r²SCAN+rVV10 gives KCsTe5 [#8] an E_f of -0.64 eV atom⁻¹.
r²SCAN+rVV10 predicts that Cs2IBr7 [I4/mmm] has an E_f of -0.86 eV atom⁻¹.
r²SCAN+rVV10 gives Sn3AsTeS [#11] an E_f of -0.19 eV atom⁻¹.
r²SCAN+rVV10 gives NpLa3Rb3S8 [#166] an E_f of -2.10 eV atom⁻¹.
r2SCAN meta-GGA gives V4C [#141] an E_f of -0.25 eV atom⁻¹.
r2SCAN meta-GGA gives RuCu2Pb2Sr2O8Cl [#123] an E_f of -1.64 eV atom⁻¹.
r2SCAN meta-GGA gives Sr6Zn5Ga [Cmmm] an E_f of -0.21 eV atom⁻¹.
r2SCAN meta-GGA predicts that In5YCa4 [#123] has an E_f of -0.59 eV atom⁻¹.